DFT results

* Y5Cu2Sb [I4/mcm]: r2SCAN meta-GGA average Bader volume of Y 19.5 Å^3, average Bader volume of Cu 29.7 Å^3, average Bader volume of Sb 42.7 Å^3
* LaPtIn4 [Cmcm]: r2SCAN meta-GGA average Bader volume of La 24.1 Å^3, average Bader volume of Pt 25.3 Å^3, average Bader volume of In 23.8 Å^3
* Au2ZnAl6 [Immm]: r2SCAN meta-GGA average Bader volume of Au 38.5 Å^3, average Bader volume of Zn 29.0 Å^3, average Bader volume of Al 9.0 Å^3
* Ta3MnRu4 [Pmmm]: r2SCAN meta-GGA average Bader volume of Ta 13.1 Å^3, average Bader volume of Mn 11.1 Å^3, average Bader volume of Ru 18.0 Å^3
* SrMnSb2 [P4/nmm]: r2SCAN+rVV10 average Bader volume of Sr 20.2 Å^3, average Bader volume of Mn 16.0 Å^3, average Bader volume of Sb 37.7 Å^3
* Y6CN2S2 [C2/m]: r2SCAN meta-GGA average Bader volume of Y 16.3 Å^3, average Bader volume of C 21.0 Å^3, average Bader volume of N 17.8 Å^3, average Bader volume of S 25.2 Å^3
* Na3LiZr2Se6 [C2/m]: r2SCAN meta-GGA average Bader volume of Na 9.4 Å^3, average Bader volume of Li 4.0 Å^3, average Bader volume of Zr 13.5 Å^3, average Bader volume of Se 36.5 Å^3
* Rh2Sn3S3 [R-3]: r2SCAN meta-GGA average Bader volume of Rh 18.4 Å^3, average Bader volume of Sn 20.7 Å^3, average Bader volume of S 22.2 Å^3
* AgAu12Zn3 [P4/mmm]: r2SCAN meta-GGA average Bader volume of Ag 15.2 Å^3, average Bader volume of Au 18.3 Å^3, average Bader volume of Zn 11.6 Å^3
* Ra2CrNpO6 [Fm-3m]: r2SCAN+U average Bader volume of Ra 24.3 Å^3, average Bader volume of Cr 8.1 Å^3, average Bader volume of Np 14.4 Å^3, average Bader volume of O 12.9 Å^3
* Y2Ni2Sb [P4/mbm]: r2SCAN meta-GGA average Bader volume of Y 15.5 Å^3, average Bader volume of Ni 19.0 Å^3, average Bader volume of Sb 30.0 Å^3
* C10H16B2Cl6P2 [Cmc21]: r2SCAN+rVV10 average Bader volume of C 12.4 Å^3, average Bader volume of H 6.5 Å^3, average Bader volume of B 3.4 Å^3, average Bader volume of P 9.7 Å^3, average Bader volume of Cl 32.2 Å^3